DFT results

SevenNet-0 (machine-learned potential) predicts that O substituting for N (O_N) (site 2 of 2) in hexagonal Zr₄InN₃ [#194] (1 in every 18 substituted) has an energy of substitution of -0.90 eV. HSE06 gives rhombohedral CrTi₂ZrN₄ [#160] a density of electronic states g(E) within roughly 0.4 eV on either side of the Fermi level of 0.236 states/eV per atom, a spin polarization around the Fermi energy of -16.86 % and a largest atomic spin magnetic moment of 2.408 Bohr magnetons. BEEF-vdW predicts that the (110) surface of ε-Ti2N [P42/mnm] (3.5 Å film) has a density of electronic states g(E) within roughly 0.2 eV on either side of the Fermi level of 0.884 states/eV per atom. PBEsol predicts that neutral Cu at an interstitial site (Cuᵢ) in trigonal Ba₃Hf₂MnO₉ [#164] (30 atoms per supercell) (remark: doubtful: the moment doesn't fit the electron count, so bands are partly filled on this k-mesh) has a total spin moment ms of the cell of 6.891 Bohr magnetons and a largest atomic spin magnetic moment of 3.225 Bohr magnetons. PET-OMat-S (machine-learned potential) gives the (110) surface of FeNiZn2 [P4/mmm] (7.4 Å film) a specific surface energy of 1.57 J/m2. r²SCAN+SOC gives FeAl6Ge2 [P31m] (remark: doubtful) a density of electronic states g(E) within roughly 0.4 eV on either side of the Fermi level of 0.283 states/eV per atom. HSE06 gives a (110)-oriented tetragonal ordered ZnSe₀.₅Te₀.₅ surface [#122] (6.2-Å-thick slab) an electron affinity of 3.32 eV. HSE06 predicts that the (11-20) surface of SrCu3 [R-3m] (6.2 Å film) has a density of electronic states g(E) within roughly 0.2 eV on either side of the Fermi level of 0.290 states/eV per atom. PBEsol gives Hg substituting for Al (Hg_Al) (next to 2 As and 2 P) in monoclinic Ga₄Al₃P₃As₄ [#8] (1 in every 6 substituted) (remark: doubtful) a total spin moment ms of the cell of 0.254 Bohr magnetons and a largest atomic spin magnetic moment of 0.026 Bohr magnetons. r²SCAN+rVV10 gives monoclinic ordered Sn₀.₂₅Ge₀.₇₅Se₀.₂₅Te₀.₇₅ [#6] a calculated largest energy gap near the Fermi level of 0.461 eV and a calculated gap between the highest occupied and lowest unoccupied levels of 0.461 eV. r2SCAN gives a (101)-oriented tetragonal MoPt surface [#123] (9.0-Å-thick slab) a ⟨dNN⟩ of 2.640 angstrom, a slab thickness d between the centres of the outermost atoms of 6.772 angstrom and a shortest interatomic distance of 2.587 angstrom. HISS gives a (112̄0)-oriented trigonal RbGaSbH surface [#156] (8.7-Å-thick slab) a valence band maximum below the vacuum level of 4.58 eV.